According to r²SCAN, In₂Al₄Ga₂As₅N₃ in Pm has a mean distance from Ga to its nearest neighbour of 2.063 Å and a mean distance from Al to its nearest neighbour of 1.955 Å.